DFT results

Boltzmann equation in PET-MAD (on a structure that the potential relaxed and DFT didn't) gives Rb2LiSbTe4 [I-42m] (temperature: 300) a mean LTC at 300 K (phonon Boltzmann equation, machine-learned force field) of 0.50 W/m·K, a lattice thermal conductivity along the most conductive direction at 300 K from the Boltzmann transport equation with a machine-learned potential of 0.50 W/m·K, a lattice thermal conductivity along the least conductive direction at 300 K (BTE, machine-learned potential) of 0.40 W/m·K, a lattice thermal conductivity anisotropy ratio κ_max/κ_min at 300 K (BTE, machine-learned potential) of 1.18, an isotropic average of κl at 300 K in the absence of isotopic disorder (MLFF-based Boltzmann transport calculation) of 0.50 W/m·K and an average phonon linewidth-to-frequency ratio at 300 K from the Boltzmann transport equation with a machine-learned interatomic potential of 6.3 %.
Boltzmann equation in PET-MAD, on a structure that the potential relaxed and DFT didn't predicts that CaZnPF [R-3m] (temperature: 300) has a mean LTC at 300 K (phonon Boltzmann equation, machine-learned force field) of 4.74 W/m·K, a lattice thermal conductivity along the most conductive direction at 300 K from the Boltzmann transport equation with a machine-learned potential of 5.34 W/m·K, a lattice thermal conductivity along the least conductive direction at 300 K (BTE, machine-learned potential) of 3.54 W/m·K, a lattice thermal conductivity anisotropy ratio κ_max/κ_min at 300 K (BTE, machine-learned potential) of 1.51, an isotropic average of κl at 300 K in the absence of isotopic disorder (MLFF-based Boltzmann transport calculation) of 4.83 W/m·K and an average phonon linewidth-to-frequency ratio at 300 K from the Boltzmann transport equation with a machine-learned interatomic potential of 2.4 %.
Boltzmann equation in PET-MAD, on a structure that the potential relaxed and DFT didn't predicts that Na2Zn2O3 [C2/m] (temperature: 300) has a mean LTC at 300 K (phonon Boltzmann equation, machine-learned force field) of 5.03 W/m·K, a lattice thermal conductivity along the most conductive direction at 300 K from the Boltzmann transport equation with a machine-learned potential of 6.41 W/m·K, a lattice thermal conductivity along the least conductive direction at 300 K (BTE, machine-learned potential) of 3.49 W/m·K, a lattice thermal conductivity anisotropy ratio κ_max/κ_min at 300 K (BTE, machine-learned potential) of 1.84, an isotropic average of κl at 300 K in the absence of isotopic disorder (MLFF-based Boltzmann transport calculation) of 5.08 W/m·K and an average phonon linewidth-to-frequency ratio at 300 K from the Boltzmann transport equation with a machine-learned interatomic potential of 3.4 %.
Boltzmann equation in PET-MAD, on a structure that the potential relaxed and DFT didn't predicts that LiCu2VS4 [P-42m] (temperature: 300) has a mean LTC at 300 K (phonon Boltzmann equation, machine-learned force field) of 5.32 W/m·K, a lattice thermal conductivity along the most conductive direction at 300 K from the Boltzmann transport equation with a machine-learned potential of 6.99 W/m·K, a lattice thermal conductivity along the least conductive direction at 300 K (BTE, machine-learned potential) of 1.96 W/m·K, a lattice thermal conductivity anisotropy ratio κ_max/κ_min at 300 K (BTE, machine-learned potential) of 3.57, an average phonon linewidth-to-frequency ratio at 300 K from the Boltzmann transport equation with a machine-learned interatomic potential of 2.2 % and a 4-phonon scattering normalised by total scattering for heat-transporting modes at 300 K (phonon Boltzmann equation, MLFF) of 17 %.
Boltzmann equation in PET-MAD, on a structure that the potential relaxed and DFT didn't predicts that AcAgPo2 [P21/c] (temperature: 300) has a mean LTC at 300 K (phonon Boltzmann equation, machine-learned force field) of 0.56 W/m·K, a lattice thermal conductivity along the most conductive direction at 300 K from the Boltzmann transport equation with a machine-learned potential of 0.70 W/m·K, a lattice thermal conductivity along the least conductive direction at 300 K (BTE, machine-learned potential) of 0.46 W/m·K, a lattice thermal conductivity anisotropy ratio κ_max/κ_min at 300 K (BTE, machine-learned potential) of 1.53, an isotropic average of κl at 300 K in the absence of isotopic disorder (MLFF-based Boltzmann transport calculation) of 0.56 W/m·K and an average phonon linewidth-to-frequency ratio at 300 K from the Boltzmann transport equation with a machine-learned interatomic potential of 4.0 %.
Boltzmann equation in PET-MAD (on a structure that the potential relaxed and DFT didn't) gives rutile HfO2 (temperature: 300) a mean LTC at 300 K (phonon Boltzmann equation, machine-learned force field) of 25.02 W/m·K. As measured, HfO2 (monoclinic, P21/c) has a thermal conductivity of 1.14 W/(m K).
Boltzmann equation in PET-MAD (on a structure that the potential relaxed and DFT didn't) predicts that layered LiRhO2 (temperature: 300) has a mean LTC at 300 K (phonon Boltzmann equation, machine-learned force field) of 6.00 W/m·K, a lattice thermal conductivity along the most conductive direction at 300 K from the Boltzmann transport equation with a machine-learned potential of 7.60 W/m·K, a lattice thermal conductivity along the least conductive direction at 300 K (BTE, machine-learned potential) of 2.90 W/m·K, a lattice thermal conductivity anisotropy ratio κ_max/κ_min at 300 K (BTE, machine-learned potential) of 2.64, an isotropic average of κl at 300 K in the absence of isotopic disorder (MLFF-based Boltzmann transport calculation) of 6.10 W/m·K and an average phonon linewidth-to-frequency ratio at 300 K from the Boltzmann transport equation with a machine-learned interatomic potential of 6.8 %.
Boltzmann equation in PET-OMat, on a structure that the potential relaxed and DFT didn't predicts that In2Se3 [Cm] (temperature: 300) has a mean LTC at 300 K (phonon Boltzmann equation, machine-learned force field) of 1.63 W/m·K, a lattice thermal conductivity along the most conductive direction at 300 K from the Boltzmann transport equation with a machine-learned potential of 3.30 W/m·K, a lattice thermal conductivity along the least conductive direction at 300 K (BTE, machine-learned potential) of 0.67 W/m·K, a lattice thermal conductivity anisotropy ratio κ_max/κ_min at 300 K (BTE, machine-learned potential) of 4.94, an isotropic average of κl at 300 K in the absence of isotopic disorder (MLFF-based Boltzmann transport calculation) of 1.65 W/m·K and an average phonon linewidth-to-frequency ratio at 300 K from the Boltzmann transport equation with a machine-learned interatomic potential of 2.1 %. In experiments on In2Se3 (α1, hexagonal), the thermal conductivity is 1.05 W/(m K) (300 K, lattice part).
Boltzmann equation in PET-MAD, on a structure that the potential relaxed and DFT didn't gives Na2LiCu3N2 [C2/m] (temperature: 300) a mean LTC at 300 K (phonon Boltzmann equation, machine-learned force field) of 2.19 W/m·K, a lattice thermal conductivity along the most conductive direction at 300 K from the Boltzmann transport equation with a machine-learned potential of 2.83 W/m·K, a lattice thermal conductivity along the least conductive direction at 300 K (BTE, machine-learned potential) of 1.64 W/m·K, a lattice thermal conductivity anisotropy ratio κ_max/κ_min at 300 K (BTE, machine-learned potential) of 1.72, an isotropic average of κl at 300 K in the absence of isotopic disorder (MLFF-based Boltzmann transport calculation) of 2.22 W/m·K and an average phonon linewidth-to-frequency ratio at 300 K from the Boltzmann transport equation with a machine-learned interatomic potential of 5.1 %.
Boltzmann equation in PET-MAD, on a structure that the potential relaxed and DFT didn't predicts that CaZnNI [Cmcm] (temperature: 300) has a mean LTC at 300 K (phonon Boltzmann equation, machine-learned force field) of 6.72 W/m·K, a lattice thermal conductivity along the most conductive direction at 300 K from the Boltzmann transport equation with a machine-learned potential of 11.65 W/m·K, a lattice thermal conductivity along the least conductive direction at 300 K (BTE, machine-learned potential) of 2.46 W/m·K, a lattice thermal conductivity anisotropy ratio κ_max/κ_min at 300 K (BTE, machine-learned potential) of 4.73, an isotropic average of κl at 300 K in the absence of isotopic disorder (MLFF-based Boltzmann transport calculation) of 7.00 W/m·K and an average phonon linewidth-to-frequency ratio at 300 K from the Boltzmann transport equation with a machine-learned interatomic potential of 1.4 %.
Boltzmann equation in PET-MAD, on a structure that the potential relaxed and DFT didn't gives delafossite LaCuO2 [R-3m] (temperature: 300) a mean LTC at 300 K (phonon Boltzmann equation, machine-learned force field) of 14.39 W/m·K, a lattice thermal conductivity along the most conductive direction at 300 K from the Boltzmann transport equation with a machine-learned potential of 15.78 W/m·K, a lattice thermal conductivity along the least conductive direction at 300 K (BTE, machine-learned potential) of 13.7 W/m·K, a lattice thermal conductivity anisotropy ratio κ_max/κ_min at 300 K (BTE, machine-learned potential) of 1.15, an isotropic average of κl at 300 K in the absence of isotopic disorder (MLFF-based Boltzmann transport calculation) of 14.44 W/m·K and an average phonon linewidth-to-frequency ratio at 300 K from the Boltzmann transport equation with a machine-learned interatomic potential of 2.6 %.
Boltzmann equation in PET-OMat, on a structure that the potential relaxed and DFT didn't gives AcBO3 [P2_1/m] (temperature: 300) a mean LTC at 300 K (phonon Boltzmann equation, machine-learned force field) of 2.11 W/m·K, a lattice thermal conductivity along the most conductive direction at 300 K from the Boltzmann transport equation with a machine-learned potential of 2.71 W/m·K, a lattice thermal conductivity along the least conductive direction at 300 K (BTE, machine-learned potential) of 1.60 W/m·K, a lattice thermal conductivity anisotropy ratio κ_max/κ_min at 300 K (BTE, machine-learned potential) of 1.70, an isotropic average of κl at 300 K in the absence of isotopic disorder (MLFF-based Boltzmann transport calculation) of 2.13 W/m·K and an average phonon linewidth-to-frequency ratio at 300 K from the Boltzmann transport equation with a machine-learned interatomic potential of 5.6 %.
Boltzmann equation in PET-MAD, on a structure that the potential relaxed and DFT didn't predicts that ZnBrCl [Pna21] (temperature: 300) has a mean LTC at 300 K (phonon Boltzmann equation, machine-learned force field) of 0.82 W/m·K, a lattice thermal conductivity along the most conductive direction at 300 K from the Boltzmann transport equation with a machine-learned potential of 0.93 W/m·K, a lattice thermal conductivity along the least conductive direction at 300 K (BTE, machine-learned potential) of 0.64 W/m·K, a lattice thermal conductivity anisotropy ratio κ_max/κ_min at 300 K (BTE, machine-learned potential) of 1.45, an isotropic average of κl at 300 K in the absence of isotopic disorder (MLFF-based Boltzmann transport calculation) of 0.82 W/m·K and an average phonon linewidth-to-frequency ratio at 300 K from the Boltzmann transport equation with a machine-learned interatomic potential of 3.9 %.
Boltzmann equation in PET-MAD, on a structure that the potential relaxed and DFT didn't gives NaCdP [F-43m] (temperature: 300, grain: 50) a mean LTC at 300 K (phonon Boltzmann equation, machine-learned force field) of 3.16 W/m·K, a lattice thermal conductivity along the most conductive direction at 300 K from the Boltzmann transport equation with a machine-learned potential of 3.16 W/m·K, a lattice thermal conductivity along the least conductive direction at 300 K (BTE, machine-learned potential) of 3.16 W/m·K, a lattice thermal conductivity anisotropy ratio κ_max/κ_min at 300 K (BTE, machine-learned potential) of 1.00, an isotropic average of κl at 300 K in the absence of isotopic disorder (MLFF-based Boltzmann transport calculation) of 3.19 W/m·K and an average phonon linewidth-to-frequency ratio at 300 K from the Boltzmann transport equation with a machine-learned interatomic potential of 3.1 %.
Boltzmann equation in PET-MAD, on a structure that the potential relaxed and DFT didn't predicts that NaYGe [F-43m] (temperature: 300, grain: 50) has a mean LTC at 300 K (phonon Boltzmann equation, machine-learned force field) of 10.59 W/m·K, a lattice thermal conductivity along the most conductive direction at 300 K from the Boltzmann transport equation with a machine-learned potential of 10.59 W/m·K, a lattice thermal conductivity along the least conductive direction at 300 K (BTE, machine-learned potential) of 10.59 W/m·K, a lattice thermal conductivity anisotropy ratio κ_max/κ_min at 300 K (BTE, machine-learned potential) of 1.00, an isotropic average of κl at 300 K in the absence of isotopic disorder (MLFF-based Boltzmann transport calculation) of 10.96 W/m·K and an average phonon linewidth-to-frequency ratio at 300 K from the Boltzmann transport equation with a machine-learned interatomic potential of 0.8 %.
Boltzmann equation in PET-MAD, on a structure that the potential relaxed and DFT didn't predicts that Na2CaGeO4 [Pmn21] (temperature: 300) has a mean LTC at 300 K (phonon Boltzmann equation, machine-learned force field) of 3.05 W/m·K, a lattice thermal conductivity along the most conductive direction at 300 K from the Boltzmann transport equation with a machine-learned potential of 3.66 W/m·K, a lattice thermal conductivity along the least conductive direction at 300 K (BTE, machine-learned potential) of 2.46 W/m·K, a lattice thermal conductivity anisotropy ratio κ_max/κ_min at 300 K (BTE, machine-learned potential) of 1.49, an isotropic average of κl at 300 K in the absence of isotopic disorder (MLFF-based Boltzmann transport calculation) of 3.06 W/m·K and an average phonon linewidth-to-frequency ratio at 300 K from the Boltzmann transport equation with a machine-learned interatomic potential of 3.7 %.
Boltzmann equation in PET-MAD, on a structure that the potential relaxed and DFT didn't predicts that geikielite (MgTiO3) (temperature: 300, grain: 20) has a mean LTC at 300 K (phonon Boltzmann equation, machine-learned force field) of 12.43 W/m·K, a lattice thermal conductivity along the most conductive direction at 300 K from the Boltzmann transport equation with a machine-learned potential of 12.44 W/m·K, a lattice thermal conductivity along the least conductive direction at 300 K (BTE, machine-learned potential) of 12.43 W/m·K, a lattice thermal conductivity anisotropy ratio κ_max/κ_min at 300 K (BTE, machine-learned potential) of 1.00, an isotropic average of κl at 300 K in the absence of isotopic disorder (MLFF-based Boltzmann transport calculation) of 12.58 W/m·K and an average phonon linewidth-to-frequency ratio at 300 K from the Boltzmann transport equation with a machine-learned interatomic potential of 1.8 %. In the lab, it shows a thermal conductivity of 6.7 W/(m K) (ceramic, 298 K, 1.7% porosity).
Boltzmann equation in PET-MAD, on a structure that the potential relaxed and DFT didn't predicts that BaLa2O4 [Pnma] (temperature: 300) has a mean LTC at 300 K (phonon Boltzmann equation, machine-learned force field) of 2.24 W/m·K, a lattice thermal conductivity along the most conductive direction at 300 K from the Boltzmann transport equation with a machine-learned potential of 3.44 W/m·K, a lattice thermal conductivity along the least conductive direction at 300 K (BTE, machine-learned potential) of 1.55 W/m·K, a lattice thermal conductivity anisotropy ratio κ_max/κ_min at 300 K (BTE, machine-learned potential) of 2.22, an isotropic average of κl at 300 K in the absence of isotopic disorder (MLFF-based Boltzmann transport calculation) of 2.24 W/m·K and an average phonon linewidth-to-frequency ratio at 300 K from the Boltzmann transport equation with a machine-learned interatomic potential of 4.3 %.
Boltzmann equation in PET-OMat, on a structure that the potential relaxed and DFT didn't gives TbAgTe2 [P212121] (temperature: 300) a mean LTC at 300 K (phonon Boltzmann equation, machine-learned force field) of 0.70 W/m·K, a lattice thermal conductivity along the most conductive direction at 300 K from the Boltzmann transport equation with a machine-learned potential of 0.72 W/m·K, a lattice thermal conductivity along the least conductive direction at 300 K (BTE, machine-learned potential) of 0.69 W/m·K, a lattice thermal conductivity anisotropy ratio κ_max/κ_min at 300 K (BTE, machine-learned potential) of 1.05, an isotropic average of κl at 300 K in the absence of isotopic disorder (MLFF-based Boltzmann transport calculation) of 0.70 W/m·K and an average phonon linewidth-to-frequency ratio at 300 K from the Boltzmann transport equation with a machine-learned interatomic potential of 6.2 %.
Boltzmann equation in PET-MAD, on a structure that the potential relaxed and DFT didn't gives Ir2Se3 [R-3c] (temperature: 300) a mean LTC at 300 K (phonon Boltzmann equation, machine-learned force field) of 18.11 W/m·K, a lattice thermal conductivity along the most conductive direction at 300 K from the Boltzmann transport equation with a machine-learned potential of 18.49 W/m·K, a lattice thermal conductivity along the least conductive direction at 300 K (BTE, machine-learned potential) of 17.92 W/m·K, a lattice thermal conductivity anisotropy ratio κ_max/κ_min at 300 K (BTE, machine-learned potential) of 1.03, an isotropic average of κl at 300 K in the absence of isotopic disorder (MLFF-based Boltzmann transport calculation) of 18.57 W/m·K and an average phonon linewidth-to-frequency ratio at 300 K from the Boltzmann transport equation with a machine-learned interatomic potential of 0.3 %.
Boltzmann equation in PET-MAD (on a structure that the potential relaxed and DFT didn't) predicts that NaSr2AuO4 [P4/mmm] (temperature: 300) has a mean LTC at 300 K (phonon Boltzmann equation, machine-learned force field) of 4.10 W/m·K, a lattice thermal conductivity along the most conductive direction at 300 K from the Boltzmann transport equation with a machine-learned potential of 4.30 W/m·K, a lattice thermal conductivity along the least conductive direction at 300 K (BTE, machine-learned potential) of 4.00 W/m·K, a lattice thermal conductivity anisotropy ratio κ_max/κ_min at 300 K (BTE, machine-learned potential) of 1.07, an isotropic average of κl at 300 K in the absence of isotopic disorder (MLFF-based Boltzmann transport calculation) of 4.10 W/m·K and an average phonon linewidth-to-frequency ratio at 300 K from the Boltzmann transport equation with a machine-learned interatomic potential of 4.0 %.
Boltzmann equation in PET-MAD, on a structure that the potential relaxed and DFT didn't predicts that SrCa2I6 [P-31m] (temperature: 300) has a mean LTC at 300 K (phonon Boltzmann equation, machine-learned force field) of 0.63 W/m·K, a lattice thermal conductivity along the most conductive direction at 300 K from the Boltzmann transport equation with a machine-learned potential of 0.65 W/m·K, a lattice thermal conductivity along the least conductive direction at 300 K (BTE, machine-learned potential) of 0.61 W/m·K, a lattice thermal conductivity anisotropy ratio κ_max/κ_min at 300 K (BTE, machine-learned potential) of 1.05, an isotropic average of κl at 300 K in the absence of isotopic disorder (MLFF-based Boltzmann transport calculation) of 0.64 W/m·K and an average phonon linewidth-to-frequency ratio at 300 K from the Boltzmann transport equation with a machine-learned interatomic potential of 3.9 %.
Boltzmann equation in PET-MAD, on a structure that the potential relaxed and DFT didn't predicts that Zn2Pt3O8 [P6_3mc] (temperature: 300) has a mean LTC at 300 K (phonon Boltzmann equation, machine-learned force field) of 11.89 W/m·K, a lattice thermal conductivity along the most conductive direction at 300 K from the Boltzmann transport equation with a machine-learned potential of 15.46 W/m·K, a lattice thermal conductivity along the least conductive direction at 300 K (BTE, machine-learned potential) of 4.74 W/m·K, a lattice thermal conductivity anisotropy ratio κ_max/κ_min at 300 K (BTE, machine-learned potential) of 3.26, an isotropic average of κl at 300 K in the absence of isotopic disorder (MLFF-based Boltzmann transport calculation) of 12.23 W/m·K and an average phonon linewidth-to-frequency ratio at 300 K from the Boltzmann transport equation with a machine-learned interatomic potential of 1.2 %.
Boltzmann equation in PET-MAD, on a structure that the potential relaxed and DFT didn't gives In6WO12 [R-3] (temperature: 300) a mean LTC at 300 K (phonon Boltzmann equation, machine-learned force field) of 2.95 W/m·K, a lattice thermal conductivity along the most conductive direction at 300 K from the Boltzmann transport equation with a machine-learned potential of 3.89 W/m·K, a lattice thermal conductivity along the least conductive direction at 300 K (BTE, machine-learned potential) of 2.48 W/m·K, a lattice thermal conductivity anisotropy ratio κ_max/κ_min at 300 K (BTE, machine-learned potential) of 1.57, an isotropic average of κl at 300 K in the absence of isotopic disorder (MLFF-based Boltzmann transport calculation) of 2.95 W/m·K and an average phonon linewidth-to-frequency ratio at 300 K from the Boltzmann transport equation with a machine-learned interatomic potential of 4.0 %.